DFT results

* AlB3N2P2 (space group R3m), at 6 GPa: LAK calculated minimum direct band gap 1.502 eV
* spinel HgCr$_{2}$S$_{4}$: PBE lattice constant a 10.34 Å, theoretical density 5.205 g/cm3, nearest-neighbor distance averaged over all atoms 2.439 Å; vs experiment: a = 10.201 Å (spinel), density = 5.32 g/cm³ (spinel)
* InWO$_{2}$ (space group R$\bar{3}$m): PET-OMAD-S (machine-learned potential) (remark: without LO-TO splitting) top zone-centre optical mode 573 cm⁻¹
* GaSb (space group I$\bar{4}$m2), -2.25% uniaxial strain along [110]: RPBE minimum optical phonon frequency ω$_{min}$ at the Γ point (imaginary modes negative) 46.52 cm⁻¹
* ordered LuGa$_{0.5}$Al$_{0.5}$O$_{3}$ (space group Cm): PBE V/N 12.2 A^3/atom
* HfNb$_{2}$CN$_{2}$ (space group P3m1), -1.5% biaxial strain in the (0001) plane: r2SCAN DOS within ~0.2 eV of E$_{F}$ 0.392 states/eV per atom
* Li2PdO2 (space group Immm): LDA calculated VBM–CBM gap 1.06 eV
* Nb$_{2}$Ru$_{4}$CuAl$_{3}$ (space group Amm2), +0.8% biaxial strain in the (010) plane: r2SCAN lattice constant a 3.113 Å, b 4.242 Å, lattice parameter c 21.86 Å, theoretical density 8.449 g/cm3, nearest-neighbor distance averaged over all atoms 2.599 Å, minimum first-shell coordination distance d$_{min}$ of Ru 2.588 Å
* hexagonal diamond Sn: PBEsol Hill-averaged shear modulus G$_{H}$ 22.73 GPa, Young's modulus (Voigt–Reuss–Hill average) 57.84 GPa, C$_{11}$ 75.72 GPa, C$_{12}$ 29.75 GPa, C$_{13}$ 20.55 GPa, C$_{33}$ 87.95 GPa; vs experiment: Sn (I41/amd): shear modulus = 19 GPa (single crystal), Young's modulus = 55 GPa (298 K)
* Ge5SSe2Te2 (space group Imm2): revPBE V/N 26.3 A^3/atom
* Sn2GeSeTe2 (space group P-3m1), -0.5% biaxial strain in the (10-10) plane: PBE V/N 28.9 A^3/atom
* YBiIn$_{2}$O$_{6}$ (space group P$\bar{3}$m1), +4.5% biaxial strain in the (0001) plane: PBEsol hole effective mass (harmonic mean over directions) 1.931 m0, energy relative to the unstrained structure 32.25 meV per atom, half-trace of the in-plane stress tensor (compression negative) 7.252 GPa
* Al$_{2}$NP (space group R3m): vdW-DF-cx bulk modulus 108 GPa
* Si$_{2}$CGe (space group P3m1): PBEsol DOS within ~0.2 eV of E$_{F}$ 0.189 states/eV per atom
* ordered Mg$_{0.5}$Zn$_{0.5}$Sc$_{2}$O$_{4}$ (space group F$\bar{4}$3m), +2.4% uniaxial strain along [001]: PBE0 calculated VBM–CBM gap 6.06 eV
* ordered Ca$_{0.5}$Ba$_{0.5}$HfO$_{3}$ (space group P4/mmm): SevenNet-l3i5+D3(BJ) (machine-learned potential) formation energy from the elements -3.41 eV atom⁻¹
* ZrPtSn (space group F-43m): MACE-MPA-0+D3(BJ) (machine-learned potential) V/N 21.3 A^3/atom
* ThPd (space group Pnma), +1.5% biaxial strain in the (001) plane: PBEsol DOS within ~0.2 eV of E$_{F}$ 0.844 states/eV per atom, energy relative to the unstrained structure 2.471 meV per atom, half-trace of the in-plane stress tensor (compression negative) 1.130 GPa
* 1T-TaTe$_{2}$ (space group P$\bar{3}$m1): LDA (remark: doubtful: it includes the strain energy of another functional's geometry) formation energy from the elements -0.33 eV atom⁻¹
* BiSb (space group Fm$\bar{3}$m): WC (remark: doubtful: it includes the strain energy of another functional's geometry) total energy with respect to the R3m structure 24.43 meV per atom
* ReMoS$_{2}$Se$_{2}$ (space group P3m1): PBE+D3(BJ) V/N 18.1 A^3/atom
* Al$_{3}$Se$_{2}$S (space group Cm): LDA (remark: doubtful) electron effective mass m* 0.43 m0
* ZrTiSi4 (space group F222), +2.4% biaxial strain in the (001) plane: PBE lattice constant a 5.086 Å, b 8.696 Å, lattice parameter c 8.739 Å, theoretical density 4.320 g/cm3, nearest-neighbor distance averaged over all atoms 2.613 Å, minimum first-shell coordination distance d$_{min}$ of Si 2.593 Å
* ordered Sc$_{0.4}$In$_{0.2}$Ga$_{0.4}$N (space group R3m): PBEsol calculated minimum direct band gap 2.100 eV